Simulation summary

| Compound | Space group | Case | Method | Remark | ΔEf [eV] |
|---|---|---|---|---|---|
| tetragonal MoMgSr2O6 | - | neutral magnesium-on-molybdenum antisite defect (Mg_Mo), 40-site supercell, all Δμ = 0 relative to the elemental phases | GGA-PBE | doubtful | 7.8 |
| indium gallium aluminum nitride InGaAl2N4 | P-42m | neutral aluminum-on-indium antisite defect (Al_In), 32-site supercell, all Δμ = 0 relative to the elemental phases | GGA-PBEsol | - | -3.1 |